Computed values

Calculations on a neutral gold-site vacancy in SrAuSi in P3m1 (supercell of 54 atoms) with r2SCAN+D4+SOC yield a DOS within ~0.4 eV of E$_{F}$ of 0.488 states/eV per atom. With r²SCAN, we obtain for the L21 HfNi$_{2}$Al(110) surface (8.5-Å-thick slab) a DOS within ~0.2 eV of E$_{F}$ of 0.536 states/eV per atom. With r²SCAN, we obtain for the InGaPSb(11-20) surface in P3m1 (8.4-Å-thick slab) an ionization potential of 5.04 eV. Calculations on pyrochlore europium hafnate with HSEsol yield a maximum local spin moment of 5.976 Bohr magnetons.